Simulation summary

[ωB97X-D3(BJ)] transition state of the gas-phase oxidative addition Rh(C2H4)(acac) + HF → RhH(C2H4)(acac)F, singlet path; acac: acetylacetonate: breaking F–H bond length = 1.37 Å, bond order (Mayer) of the F–H bond undergoing cleavage = 0.32, Rh-F distance (forming bond) = 2.04 Å, Mayer bond index for the forming Rh-F bond = 0.43, Rh-H distance (forming bond) = 1.54 Å, Mayer bond index for the forming Rh-H bond = 0.66
[ωB97X-D3(BJ)] gas-phase oxidative addition RhCp + HF → RhHCpF: F···H separation in the product after cleavage of this bond = 2.42 Å, F–H Mayer bond order in the product (broken bond) = 0.00, d(Rh–F) of the new bond in the product = 1.92 Å, MBO of the newly formed Rh–F bond in the product = 0.64, d(Rh–H) of the new bond in the product = 1.55 Å, MBO of the newly formed Rh–H bond in the product = 0.92